Computed values

Crystal, Symmetry, Case, Method, Remark, Atomic spin population (Voronoi partitioning) [electrons]
m-hafnium dioxide, -, "Ca(Hf)–W(Hf) complex, charge -1, spin 1/2, about C1 symmetry, nucleus: Hf with 7 O at 2.03 to 2.33 Å, 3.4 Å from the atom with the most spin", PBEsol on HSE06 geometries, -, 0.013
2H-aluminium nitride, -, "Ca(Al)–Zr(Al) complex, charge +1, spin 1/2, about C1 symmetry, nucleus: Ca with 5 N at 2.16 to 2.76 Å, part of the defect, 2.19 Å from the atom with the most spin", DD-PBE0 on HSE06 geometries, -, 0.048
monoclinic zirconium oxide, -, "Ga(Zr)–La(Zr) complex, charge -1, spin 1/2, about C1 symmetry, nucleus: La with 7 O at 2.24 to 2.52 Å, part of the defect, 4.44 Å from the atom with the most spin", DD-PBE0 on HSE06 geometries, this charge is never the stable one, 0.014
3C-SiC, F-43m, "Cu on Si's site, 3C polytype, charge 0, spin 3/2, about Td symmetry, nucleus: Cu with 4 C at 2.01 Å, part of the defect and with the most spin", DD-PBE0 on HSE06 geometries, -, 0.670